DFT results

Rh(acac)(CO)2 on Rh(111), acac: acetylacetonate
functional: detailed balance with unit sticking on r2SCAN+rVV10//rev-vdW-DF2
remark: the same calculation in rev-vdW-DF2 missed its lab check on binding energies; the slab's lower magnetic state isn't used
common logarithm of the desorption rate coefficient k_des in s⁻¹ at 200 °C: -22.5
common logarithm of the desorption rate coefficient k_des in s⁻¹ at 300 °C: -15.2
common logarithm of the desorption rate coefficient k_des in s⁻¹ at 400 °C: -10.1

an isolated pair of neutral Rb and Sn atoms, lowest electronic state found, head-on collision, by centre-of-mass energy
functional: scalar-relativistic r2SCAN
remark: not checked against measurements
minimum interatomic separation R_min in a collision at 1 eV: 2.400 angstrom
minimum interatomic separation R_min in a collision at 3 eV: 2.191 angstrom
minimum interatomic separation R_min in a collision at 10 eV: 1.855 angstrom
minimum interatomic separation R_min in a collision at 30 eV: 1.542 angstrom
minimum interatomic separation R_min in a collision at 100 eV: 1.208 angstrom
minimum interatomic separation R_min in a collision at 300 eV: 0.936 angstrom

the gas-phase dissociation GaH(OtBu) → GaH + OtBu
functional: PBE0-D3(BJ)//ωB97X-D3(BJ)
remark: not checked against measurements
ΔE_diss(0 K): 2.38 eV

strontium-doped tetragonal Hf0.5Zr0.5O2 (space group P42/nmc) with Sr on 3.12% of its cation sites and compensating vacancies on 1.56% of its O sites, in-plane lattice fixed to the polar phase's (111) plane at 0% biaxial strain, most stable orientation of this phase, one Zr16Hf15SrO63 special quasirandom structure
functional: DFT-PBEsol
remark: not checked against measurements
shortest cell edge in the pseudocubic setting: 5.075 angstrom
second-longest pseudocubic lattice parameter: 5.077 angstrom
maximum pseudocubic lattice parameter: 5.175 angstrom

gas-phase silyl group transfer between CuCl and SiHCl3 producing Cu(SiCl3) and HCl
functional: transition-state theory with Eckart tunneling on r2SCAN-D4//ωB97X-D3(BJ)
remark: not checked against measurements
log10 of the bimolecular rate constant in cm³/(molecule·s) at 100 °C (high-pressure limit): -23.0
log10 of the bimolecular rate constant in cm³/(molecule·s) at 200 °C (high-pressure limit): -20.9
log10 of the bimolecular rate constant in cm³/(molecule·s) at 300 °C (high-pressure limit): -19.4
log10 of the bimolecular rate constant in cm³/(molecule·s) at 400 °C (high-pressure limit): -18.4

the aqueous cleavage of the Ti-O bond of Ti(OH)3-OTi(OH)3 (a cluster model of TiO2) by acid hydrolysis with H3O⁺, 3 further explicit waters, etchant at 1 mol/L, hydrolysis
functional: LC-ωPBE-D3(BJ)/SMD//B3LYP-D4
remark: this method missed its lab check; the change with temperature is unreliable; the metal has fewer neighbors than in many solids, so may react far more easily than its film; the metal may hold too few waters; ωB97M-V's barriers on metals are below measured ones; forms with a further bridge, which can be much lower, were left out
log10 of the pseudo-first-order Eyring rate constant per bond in s⁻¹ at 80 °C and 1 mol/L etchant: 4.3
log10 of the pseudo-first-order Eyring rate constant per bond in s⁻¹ at 160 °C and 1 mol/L etchant: 3.7

diamond cubic silicon (space group Fd-3m), oxygen–gold defect pair (O(i)–Au(Si)), charge 0, spin 1/2, about Cs symmetry, nucleus: Si with 3 Si at 2.33 to 2.36 Å and 1 Au at 2.42 Å, with the most spin, mean of 2 alike
functional: PBEsol on HSE06 geometries
remark: the isotropic part lacks core polarization
isotropic hyperfine constant a(²⁹Si): -62.4 MHz
b(²⁹Si) (A∥ = a + 2b): -17.6 MHz

the gas-phase dissociative electron attachment e⁻ + SiF3(NH3) → SiF2(NH3) + F⁻
functional: ωB97M-V//ωB97X-D3(BJ)
remark: not checked against measurements
0 K thermochemical threshold energy: 0.78 eV

4H-SiC (space group P63mc), B on C's site next to F on C's site, 4H polytype, charge 0, on the C site with 4 Si at 1.89 Å, atom: Si with 2 C at 1.88 Å and 1 B at 1.97 Å, 2.0 Å from the defect
functional: PBEsol ΔSCF on r2SCAN geometries
remark: such values missed their lab check; the frozen core may make Si's shifts 10 to 20% too large
Si 2p BE shift referenced to the same crystallographic site in the pristine host: -0.98 eV
Si 2p core-level binding energy shift relative to the average over Si sites in the perfect crystal: -0.95 eV

Al5Ba5Pb (space group P-6m2), r2SCAN lattice parameters and atomic positions
functional: PBEsol + Boltzmann transport with a constant relaxation time
remark: the same calculation in r2SCAN missed its lab check on Hall coefficients for a constant mean free path
weak-field ordinary Hall coefficient at 295 K with the magnetic field along the a axis: 11.9 ×10⁻¹⁰ m³/C
low-field ordinary RH (295 K, H ∥ c): -11.5 ×10⁻¹⁰ m³/C
ordinary Hall coefficient R0 in the weak-field limit at 295 K, averaged over directions (negative for electron-like carriers): 4.08 ×10⁻¹⁰ m³/C

surface reaction W(CH2)(CH3)5_ads → W(CH3)5_ads + CH2_ads on tetragonal WSi2(112), Si termination
functional: r2SCAN+rVV10//rev-vdW-DF2
remark: this method puts whole depositions too far uphill; the surface itself rearranges
surface reaction energy ΔE, each adsorbate in its own cell: -0.62 eV

(101)-oriented α-cristobalite SiO2 with surface concentrations of 2.4 × 10¹⁴ OSi(CH3)3/cm² and 2.4 × 10¹⁴ OH/cm², O atom (in a molecule with no bond to the surface; bonded to H and C; donating an H bond to O) of intact adsorbed acetylacetone (enol), θ = 0.61 nm⁻²
functional: PBEsol ΔSCF on r2SCAN+rVV10 geometries
remark: its lab check passed, but had no case like this; one of several forms of this termination; at best metastable, as a reacted form is lower
O 1s core ionization energy (relative to the vacuum level of the surface with no adsorbate, calibrated using one experimental peak): 538.46 eV
oxygen 1s core-electron binding energy shift (ΔCEBE) from the same level in the substrate: 1.24 eV

N(CH3)2 adlayer on the Si-terminated Mo5Si3 (110) facet, surface cell area 1.01 nm²
functional: r2SCAN+rVV10//rev-vdW-DF2
remark: not checked against measurements; a forced packing, past saturation
adlayer formation energy per adsorbate at 7.0 nm⁻², from CH4(g), NH3(g) and H2(g): 2.21 eV

adlayer of Me-amd on Al-terminated θ-CuAl2(001), 1.46 nm² cell, Me-amd: N,N'-dimethylacetamidinate
functional: optB88-vdW//rev-vdW-DF2
remark: not checked against measurements; the surface itself rearranges; at best metastable in rev-vdW-DF2; may be far too high, as forms that rebuild the surface were set aside
adlayer formation energy per adsorbate at 4.8 nm⁻², from CH4(g), NH3(g) and H2(g): 3.70 eV

polar orthorhombic (Pca21) Hf0.5Zr0.5O2 with La on 3.12% of the cation sites, Al on 3.12% of the cation sites and compensating vacancies on 1.56% of the O sites, stress-free, one quasi-random Hf15Zr15LaAlO63 cell
functional: r2SCAN+rVV10
La effective coordination number: 6.4
average bond distance of La to its bonded neighbors: 2.414 angstrom
Hf effective coordination number: 6.7
average bond distance of Hf to its bonded neighbors: 2.128 angstrom
Zr effective coordination number: 6.7
average bond distance of Zr to its bonded neighbors: 2.143 angstrom

the reaction SiFCH3* → CH3* + SiF* on Ni-terminated δ-Ni2Si(100) (axes b < a < c)
functional: rev-vdW-DF2
remark: this method missed its lab check
activation energy from the adsorbed reactant: 0.57 eV

O2_ads on ruthenium (10-11)
functional: rev-vdW-DF2
remark: some starts fell apart, so it may be short-lived
zero-point energy change on adsorption (ΔZPE): 0.03 eV
net Bader charge of the adsorbate: -0.76 e
Δφ on adsorption at 0.93 nm² per adsorbate: 0.34 eV
largest harmonic frequency of the adsorbed species: 638 1/cm

fifth transition state in the aqueous cleavage of the Si-N bond of Si(NH2)2(OH)-NHSiH3 (a cluster model of silicon nitride) by water (helped by acetic acid), 3 further explicit waters, etchant at 1 mol/L, associative path; at this point: H transfer
functional: B3LYP-D4/C-PCM
r(Si–N_leaving): 1.786 angstrom
magnitude of the imaginary frequency ν‡: 699 1/cm

C4NiSc3 (space group Immm), relaxed using the r2SCAN functional, a the shortest axis and c the longest
functional: DFT-HSE06
ρλ along the a axis at constant λ: 18.8 ×10⁻¹⁶ Ω m²
ρλ along the b axis at constant λ: 35.2 ×10⁻¹⁶ Ω m²
resistivity–mean free path product for transport along c, constant-λ approximation: 108 ×10⁻¹⁶ Ω m²
constant-mean-free-path ρλ (harmonic mean over the three principal axes): 33.0 ×10⁻¹⁶ Ω m²

CaCu5-type Cu5Y (space group P6/mmm)
functional: RPBE
remark: not checked against measurements
AFS (sum of spin-up and spin-down): 30.5 Å⁻²
Fermi velocity averaged over the Fermi surface: 6.68 ×10⁵ m/s
electronic density of states at the Fermi energy, N(EF): 0.472 states/(eV atom)

hydroxylated (-111) surface of monoclinic HfO2 with 2.3 terminal and 2.3 bridging OH groups per nm², C atom (in C7H9Ru; bonded to 3 C and Ru) of the adsorbed product of the step O-H* + Ru(EtCp)2 → O-Ru(EtCp)* + EtCpH, θ = 0.76 nm⁻²
functional: PBEsol ΔSCF on r2SCAN+rVV10 geometries
remark: its lab check passed, but had no case like this; the product may have lower forms
C 1s core ionization energy (relative to the vacuum level of the surface with no adsorbate, calibrated using one experimental peak): 290.27 eV

amorphous In-Ga oxide (In:Ga = 3:1), O atom (bonded to 3 In at 2.07 to 2.13 Å), defect-free, quenched sample 4
functional: HSE06 on r2SCAN geometries
remark: such values missed their lab check; a learned potential made the glass
¹⁷O quadrupolar coupling constant C_Q: 6.26 MHz

GaF3 (amorphous), reaction Ga(CH3)* + F* + CH4(g) → Ga(CH3)2* + HF(g) at a top Ga atom (originally bonded to 5 F), 1.39 nm² surface cell
functional: RPBE//r2SCAN+rVV10
remark: not checked against measurements; a state may be metastable; one site of one small amorphous model
ΔE_uptake of the ligand: 1.96 eV

IGZO (space group P2/m), substitutional manganese impurity at the gallium site (Mn(Ga)), ordered cations, spin moment of 3 μB in the +1 charge state and 4 μB in the 0 charge state
functional: DD-r2SCAN
donor level (0/+1) above Ev: 1.37 eV
donor level (0/+1) below Ec: 2.71 eV